compound & space group & case & theory & remark & result \\
\hline
NdPd3H4 & Fm-3m & - & r2SCAN+rVV10 & 4f levels left out & calculated band gap 0.00 eV \\
tetragonal NiIrSbO$_6$ & No. 102 & - & r2SCAN+U & - & density 7.97 g/cm³; energy above competing phases 34 meV/atom \\
monoclinic Sr$_2$YAlO$_5$ & No. 14 & - & r²SCAN & - & volume 14.7 Å³ per atom \\
Cu5O4F & P2/c & - & r²SCAN & - & formation energy -0.87 eV per atom \\
monoclinic NaFeGa$_4$O$_8$ & No. 8 & - & r2SCAN+U & - & density 5.41 g/cm³; energy above competing phases 13 meV/atom \\
orthorhombic CeMnFeB$_6$ & No. 44 & no spin & r²SCAN & - & calculated band gap 0.00 eV \\
trigonal GaTiN & No. 156 & - & r²SCAN & - & density 5.73 g/cm³; energy above competing phases 523 meV/atom; cohesive energy 4.88 eV/atom; states at Fermi level 0.41 per eV per atom \\
monoclinic MnFeF$_6$ & No. 14 & - & r2SCAN+U & - & volume 12.7 Å³ per atom \\
NbSeO4 & P-1 & - & r2SCAN+rVV10 & - & largest atomic moment 0.37 μB; magnetisation 0.00 T; lead of parallel spins over the best other order -42 meV per magnetic atom \\
CsAgI2 & I4/mcm & (101) surface & r²SCAN & - & surface energy 0.10 J/m² \\
tetragonal Zn$_2$GeSe$_4$ & No. 82 & - & HSE & - & calculated band gap 2.04 eV \\
monoclinic Mg$_3$RuO$_5$ & No. 15 & - & r²SCAN & - & volume 10.2 Å³ per atom \\